Computed values

crystal  symmetry  theory  formation energy [eV/atom]
SrAl$_{2}$P$_{2}$  P6$_{3}$/mmc  r²SCAN+rVV10  -0.9